Simulation summary

ordered In0.6Al0.4As0.4Sb0.6 (R3m) was studied in DFT-r2SCAN, where its mean atomic volume equals 30.1 Å3/atom.
Within G0W0+BSE, ordered Ba0.5Sr2.5SiO5 (Fmm2) (under biaxial strain of -1.2% in the (001) plane) is found to have a refractive index n at 589 nm with electron-hole interaction of 1.879.